anatase-phase TiO2 with 1 Ti replaced by In and 1 O replaced by F in a cell of 8 formula units, lowest arrangement found, stress-free, space group Cmm2, the ideal anatase cell's axes a ≤ b | PBEsol on r²SCAN+rVV10 geometries (remark: this method missed its lab check) | optical permittivity along a 5.83 | optical permittivity along b 6.34 | optical permittivity along c 5.81
Mo(N(CH3)2)4 adsorbed on Si-terminated hexagonal MoSi2(10-11) | detailed balance with unit sticking on optB88-vdW//rev-vdW-DF2 (remark: the same calculation in rev-vdW-DF2 missed its lab check on binding energies) | log10 of the desorption rate constant in s⁻¹ (200 °C) -1.6 | log10 of the desorption rate constant in s⁻¹ (300 °C) 2.7 | log10 of the desorption rate constant in s⁻¹ (400 °C) 5.7
COH* → CO* + H* on N/Ti-terminated TiN(100) | rev-vdW-DF2 (remark: this method missed its lab check) | activation barrier from the adsorbed reactant 0.77 eV
complex formation equilibrium [Ru(H2O)6]³⁺ + C3H10N2 ⇄ [Ru(C3H10N2)(H2O)4]³⁺ + 2 H2O in aqueous medium, ligand, in any protonation state: 1,3-diaminopropane | LC-ωPBE-D3(BJ)/SMD//B3LYP-D4 with no outer waters (remark: the same calculation in ωB97M-V/SMD missed its lab check; the method's mean absolute error on like measurements is 8.8 log units) | log10 of the binding constant at 25 °C 31.1